DFT results

LAK on r²SCAN geometries run on hexagonal ZnO (P63mc) with Pb substituting for 6.25% of the Zn atoms (2.6×10²¹ cm⁻³), periodic charge-neutral doping, pristine r2SCAN lattice constants, SOC not included (remark: not checked against measurements) finished: theoretical average in-gap impurity band energy relative to the VBM = 0.52 eV, theoretical offset from the valence band maximum to the bottom of the in-gap dopant band = 0.00 eV, theoretical upper edge of the dopant-induced band in the gap with respect to the valence-band maximum = 0.70 eV, electron occupancy of the impurity band in the bandgap = 100 %, percentage lead character of the dopant-induced band in the gap = 22 %, fraction of the in-gap impurity band localized on the nearest neighbors of Pb = 55 %
LAK on r²SCAN geometries run on ZnO:As (P6_3mc, N_As = 5.9×10²⁰ cm⁻³, substitutional on 1.39% of the Zn sublattice), neutral dopant superlattice, lattice fixed at the undoped r2SCAN value, Cs site, without SOC (remark: not checked against measurements; another form is close in energy, and other methods may prefer it) finished: theoretical average in-gap impurity band energy relative to the VBM = 0.38 eV, theoretical offset from the valence band maximum to the bottom of the in-gap dopant band = 0.29 eV, theoretical upper edge of the dopant-induced band in the gap with respect to the valence-band maximum = 0.40 eV, electron occupancy of the impurity band in the bandgap = 100 %, percentage arsenic character of the dopant-induced band in the gap = 13 %, fraction of the in-gap impurity band localized on the nearest neighbors of As = 62 %
LAK on r²SCAN geometries run on O-doped 4H-SiC (P6₃mc, 1.56% of C sites substituted, 7.6×10²⁰ cm⁻³), neutral dopant in a periodic supercell, quasi-cubic site with 4 Si neighbors, undoped r2SCAN lattice parameters, Cs site symmetry, without SOC (remark: not checked against measurements; another form is close in energy, and other methods may prefer it) finished: theoretical average in-gap impurity band energy relative to the VBM = 1.12 eV, theoretical offset from the valence band maximum to the bottom of the in-gap dopant band = 0.97 eV, theoretical upper edge of the dopant-induced band in the gap with respect to the valence-band maximum = 1.19 eV, electron occupancy of the impurity band in the bandgap = 100 %, percentage oxygen character of the dopant-induced band in the gap = 18 %, fraction of the in-gap impurity band localized on the nearest neighbors of O = 38 %
LAK on r²SCAN geometries run on SnO2:S (P42/mnm, 1.04% of O sites, [S] = 5.7×10²⁰ cm⁻³), neutral dopant superlattice, lattice fixed at the undoped r2SCAN value, Cs site, without SOC (remark: not checked against measurements; another form is close in energy, and other methods may prefer it) finished: theoretical average in-gap impurity band energy relative to the VBM = 0.35 eV, theoretical offset from the valence band maximum to the bottom of the in-gap dopant band = 0.34 eV, theoretical upper edge of the dopant-induced band in the gap with respect to the valence-band maximum = 0.37 eV, electron occupancy of the impurity band in the bandgap = 100 %, percentage sulfur character of the dopant-induced band in the gap = 46 %, fraction of the in-gap impurity band localized on the nearest neighbors of S = 3 %
r2SCAN run on cubic SiC (3C, F-43m) with 6.25% of the silicon atoms replaced by thallium (3.0×10²¹ cm⁻³), periodic charge-neutral doping, pristine r2SCAN lattice constants, SOC not included (remark: not checked against measurements; its carriers are neither clearly free nor bound; the valence band edge is ill-defined) finished: theoretical average in-gap impurity band energy relative to the VBM = 0.12 eV, theoretical offset from the valence band maximum to the bottom of the in-gap dopant band = -0.10 eV, theoretical upper edge of the dopant-induced band in the gap with respect to the valence-band maximum = 0.31 eV, electron occupancy of the impurity band in the bandgap = 61 %, percentage thallium character of the dopant-induced band in the gap = 14 %, fraction of the in-gap impurity band localized on the nearest neighbors of Tl = 35 %
HSE06 on r²SCAN geometries run on diamond (Fd-3m) with Te on 3.12% of the C sites (5.5×10²¹ cm⁻³), periodic array of neutral dopants, at the undoped r2SCAN lattice, site symmetry 3m, no spin-orbit coupling (remark: not checked against measurements; another form is close in energy, and other methods may prefer it) finished: theoretical average in-gap impurity band energy relative to the VBM = 4.04 eV, theoretical offset from the valence band maximum to the bottom of the in-gap dopant band = 3.25 eV, theoretical upper edge of the dopant-induced band in the gap with respect to the valence-band maximum = 4.24 eV, electron occupancy of the impurity band in the bandgap = 100 %, percentage tellurium character of the dopant-induced band in the gap = 37 %, fraction of the in-gap impurity band localized on the nearest neighbors of Te = 33 %
LAK on r²SCAN geometries run on In2O3 (cubic, Ia-3) with 6.25% B occupancy of the In sublattice (1.9×10²¹ cm⁻³), dopants: neutral and periodic, site neighbors: 6 O, lattice: undoped r2SCAN, site symmetry: 1, SOC: off (remark: not checked against measurements; another form is close in energy, and other methods may prefer it) finished: theoretical average in-gap impurity band energy relative to the VBM = 0.20 eV, theoretical offset from the valence band maximum to the bottom of the in-gap dopant band = 0.02 eV, theoretical upper edge of the dopant-induced band in the gap with respect to the valence-band maximum = 0.35 eV, electron occupancy of the impurity band in the bandgap = 100 %, percentage boron character of the dopant-induced band in the gap = 0.0 %, fraction of the in-gap impurity band localized on the nearest neighbors of B = 61 %
TASK on r²SCAN geometries run on Zn2SnO4 (P4122), with 6.25% of Zn replaced by Sb (1.5 × 10^21 cm^-3), dopants: neutral and periodic, site neighbors: 4 O, lattice: undoped r2SCAN, site symmetry: 2, SOC: off (remark: not checked against measurements) finished: theoretical average in-gap impurity band energy relative to the VBM = 1.10 eV, theoretical offset from the valence band maximum to the bottom of the in-gap dopant band = 0.83 eV, theoretical upper edge of the dopant-induced band in the gap with respect to the valence-band maximum = 1.18 eV, electron occupancy of the impurity band in the bandgap = 100 %, percentage antimony character of the dopant-induced band in the gap = 28 %, fraction of the in-gap impurity band localized on the nearest neighbors of Sb = 49 %